Calculated properties

Formula & Space group & Functional & Formation energy [eV/atom] \\
\hline
Sr3Pt & I4/mcm & DFT-PBE & -0.3 \\
Pb$_{3}$Sb & Cmcm, no. 63 & DFT-r2SCAN & 0.0 \\